Calculated properties

- body-centered cubic Ta(110)/orthorhombic P(010): r2SCAN+rVV10 with HSE06 band edges (remark: this method failed a lab check: a barrier's change between two metals on one substrate) electron barrier height -0.05 eV, hole barrier height 0.44 eV
- trigonal Ca(OH)2(0001)/monolayer MoS2 junction: r2SCAN+rVV10 (remark: this method missed its lab check) bulk static ε_r of the film material along the surface normal 4.34, bulk electronic dielectric constant of the film material normal to the interface 2.49
- fcc Ni(100)/cubic CsH(100) junction: r2SCAN+rVV10 shortest interatomic distance across the interface 1.65 Å, dipole-induced potential shift at the interface 4.53 eV
- PtSe2 on InSe: r2SCAN+rVV10 E_b 12.91 meV/Å^2, d_interlayer 3.467 Å, interface dipole (ID) 0.02 eV
- IrGe on ZnS(110): DFT (r2SCAN) specific interface energy γ_i 1.19 J/m²
- α-Ga(100)/cubic SrSe(100) junction: r2SCAN+rVV10 shortest interatomic distance across the interface 2.68 Å, dipole-induced potential shift at the interface 1.18 eV
- largely disordered BaY/amorphous Al2O3, with 2 O/nm² at the interface: DFT (r2SCAN) (remark: a learned potential made the glass; this method failed its lab check) Φ_m,eff 3.097 eV
- NbAu2 on AlGaN2(0001): r2SCAN with HSE06 band edges (remark: this method failed its lab check) electron barrier height 0.79 eV, hole barrier height 3.39 eV
- cubic ScAl3(100)/cubic CrN(100): r2SCAN+rVV10 with HSE06 band edges (remark: this method failed a lab check: a barrier's change between two metals on one substrate) electron barrier height 0.27 eV, hole barrier height 1.35 eV
- B1 MgO(100)/cubic Ge(100) interface: r2SCAN+rVV10 with HSE06 band edges valence band step from the substrate to the film -1.67 eV, conduction band step from the substrate to the film 4.35 eV; vs experimental value: the interface of Ge with MgO: valence band offset = 3.68 eV (Ge's edge is the higher, MgO film on n-type Ge(001), XPS core-level), conduction band offset = 3.48 eV (MgO's edge is the higher, from measured valence offset and band gaps 7.83 and 0.67 eV, XPS core-level)
- crystalline W3VN4/amorphous HfO2, with 4.5 O/nm² at the interface: DFT (r2SCAN) (remark: a learned potential made the glass) vacuum WF of the gate electrode with the dielectric removed 5.980 eV
- Cu(111)/corundum-type Al2O3(0001) interface: r2SCAN+rVV10 vertical distance across the interface 2.07 Å